Formula & Symmetry & Case & Functional & Result \\
\hline
CuBiO3 & - & (001) film, slab thickness of about 13 Å, indexed in the ordered cell, Bi atoms nearest the surface replaced with Sb & PBEsol & ionization energy 6.04 eV \\
trigonal InSiS3 & P-31m, #162 & sheet, 2-layer stack & HSE06+D3 & computed smallest direct gap 2.927 eV \\